DFT results

According to r2SCAN meta-GGA, triclinic Ca2Fe3RuGe4 (P1) (remark: the magnetic order is undecided) has a magnetic moment per atom of 0.0 μB/atom. At the r2SCAN meta-GGA level, FePd2Au (P4/mmm) shows a magnetic moment per atom of 1.0 μB/atom. According to r2SCAN meta-GGA, TiReO4 (Cmmm) has a formation enthalpy of -2.4 eV per atom. According to r²SCAN+rVV10, monoclinic LaNbF7 (C2/m) has a crystallographic density D_x of 4.89 g cm⁻³, a ΔE vs. competing phases of 44 meV atom⁻¹ and a cohesive energy of 5.71 eV per atom. At the r2SCAN meta-GGA level, CrGeO3(OH) (Cc) shows a formation enthalpy of -1.8 eV per atom. At the r2SCAN meta-GGA level, perovskite YGaO3 (Pnma) shows a magnetic moment per atom of 0.0 μB/atom. At the r²SCAN+rVV10 level, monoclinic AgNbS2 (P21/m) (spin polarisation off) shows a cell volume per atom of 19 Å3/atom. At the derived from diffusion Monte Carlo on cohesion (with LDA's fixed nodes) and from the RPA on formation and cohesion (on r²SCAN's orbitals) level, rhombohedral Al3SiBC4 (R3m) shows a RPA underestimation of the cohesive energy of 0.37 eV per atom. At the r²SCAN+U level, tetragonal Ba2Sr6Ti5Re3O24 (P4/mmm) shows a m_net per magnetic atom (spins free to rotate) of 0.00 μB. At the r2SCAN meta-GGA level, FeMo3S8 (Pm) shows a bulk modulus B of 37 GPa. According to r2SCAN meta-GGA, spinel tin nitride (Fd-3m) has a theoretical smallest valence-to-conduction band separation at the same k-point of 0.92 eV. When it is measured, the band gap is 1.55 eV (γ, spinel). According to r2SCAN meta-GGA, a tetragonal LuVRu4Sn2(113) slab (P4/mmm) has a surface energy of 2.1 J/m^2. According to HSE06 hybrid DFT, tetragonal ZnNiO2 (I41/amd) has a largest site-resolved magnetic moment of 1.69 μB, a J_s of 0.00 T and a FM stabilisation energy against the most favourable competing order of -74 meV per magnetic atom. According to HSE06 hybrid DFT, orthorhombic Sr3PbSe4 (Cmcm) has a theoretical smallest valence-to-conduction band separation at the same k-point of 1.39 eV and a theoretical SOC-corrected band gap of 0.69 eV. According to r2SCAN meta-GGA, hexagonal Zr2WRe3 (P63/mmc) has a formation enthalpy of -0.3 eV per atom. According to r²SCAN+rVV10, tetragonal ordered InAs0.2P0.8 (I-4) has a theoretical smallest valence-to-conduction band separation at the same k-point of 0.87 eV.